Computed values

With GGA-PBEsol, we obtain for a single Co atom adsorbed on Al(111) (remark: the same calculation in r2SCAN+rVV10 missed its lab check on barriers; functionals disagree on its spin) an E<sub>d</sub> (hopping, easiest direction) of 0.208 eV and an exchange-mechanism migration barrier of the adatom at the surface of 0.096 eV.
With RPBE, we obtain for a single Ru adatom on Ru(0001), with a full layer of H in fcc hollows (remark: the same calculation in r2SCAN+rVV10 missed its lab check on barriers; the adatom is metastable, as it's lower once it enters or rearranges the surface; it has partly or wholly broken a bond of the surface; functionals disagree on its spin) an E<sub>d</sub> (hopping, easiest direction) of 0.388 eV.
With GGA-PBEsol, we obtain for the Ru monomer on Ta(110) with a quarter of the first-layer atoms replaced by Pd (remark: not checked against measurements; the added element's arrangement is assumed) an E<sub>d</sub> (hopping, easiest direction) of 1.090 eV and an exchange-mechanism migration barrier of the adatom at the surface of 0.908 eV.
With r2SCAN+rVV10, we obtain for one Mo adatom on H/Si(100)-(2×1) with H–Si–Si–H dimers (remark: this method missed its lab check on barriers; the search for paths was incomplete; the adatom is metastable, as it's lower once it enters or rearranges the surface; it may sink or react before it hops; a saddle lies slightly off the traced path; it lies within the top layers, so is no ordinary adatom; assumes that the spin changes freely along the path) an E<sub>d</sub> (hopping, easiest direction) of 1.106 eV.